DFT results

Task: estimate the PET-OMAD-S (machine-learned potential) result for the Sn_Al defect in MgAu₂Al [P6₃/mmc] (1 in 8).
Answer: substitutional energy 0.76 eV

Q: What does r2SCAN meta-GGA give for the P_C defect (site 6 of 6) in MoSi₅C₆ [Cm] (1 in 18)?
A: The substitutional energy is -0.34 eV.

Task: estimate the LAK result for the Br_O defect (site 2 of 3) in ordered PbZr₀.₅Ti₀.₅O₃ [I4mm] (1 in 18) (remark: doubtful: it includes the strain energy of another functional's geometry).
Answer: substitutional energy 4.19 eV

Q: What does r2SCAN meta-GGA give for K substituting for Rb in RbBi2 [Fd-3m] (1 in 8)?
A: The substitutional energy is 0.04 eV.

Q: What does DFT (PBE) give for the Te_Se defect (site 1 of 3) in HfSn₄S₇Se₃ [P1] (1 in 6) (remark: doubtful: it includes the strain energy of another functional's geometry)?
A: The substitutional energy is 0.49 eV.

Task: estimate the DFT (PBE) result for the In_Cd defect in D019 Mg₀.₂₅Cd₀.₇₅ (1 in 18).
Answer: substitutional energy 0.15 eV

Q: What does SevenNet-0 (machine-learned potential) give for the B_N defect (site 2 of 2) in Hf₅C₂N₃ [C2/m] (1 in 9)?
A: The substitutional energy is 2.74 eV.

Task: estimate the SevenNet-l3i5 (machine-learned potential) result for the Cl_O defect in fluorite CeO₂ (1 in 16).
Answer: substitutional energy 3.22 eV

Q: What does MACE-MPA-0 (machine-learned potential) give for the As_Ge defect in A15 Nb₃Ge (1 in 8)?
A: The substitutional energy is -0.25 eV.

Task: estimate the SevenNet-0 (machine-learned potential) result for the Ni_V defect in VWN₂ [Imm2] (1 in 8).
Answer: substitutional energy 2.33 eV

Q: What does DFT (PBEsol) give for the Mo_W defect (next to 6 Se) in WSeS [P-6m2] (1 in 12) (remark: doubtful: it includes the strain energy of another functional's geometry)?
A: The substitutional energy is -0.42 eV.

Task: estimate the AM05 result for the Ga_Si defect in ordered TiSi₀.₅Ge₀.₅ [Pmmm] (1 in 8) (remark: doubtful: it includes the strain energy of another functional's geometry).
Answer: substitutional energy 0.25 eV

Q: What does r2SCAN meta-GGA give for the Sb_Si defect (site 7 of 8) in ordered Si₀.₅Ge₀.₅ [P2₁] (1 in 16) (remark: doubtful)?
A: The substitutional energy is 0.99 eV.

Q: What does PET-OMat-S (machine-learned potential) give for the Bi_Sn defect in Ag₂PbSnSe₄ [I-4] (1 in 4)?
A: The substitutional energy is 0.69 eV.

Task: estimate the PET-OMat-S (machine-learned potential) result for the Cu_Zn defect in ordered Mg₀.₅Zn₀.₅Se [P3m1] (1 in 9).
Answer: substitutional energy 1.29 eV

Q: What does DFT (PBE) give for Ga substituting for Al in A15 Mo3Al [Pm-3n] (1 in 8)?
A: The substitutional energy is 0.27 eV.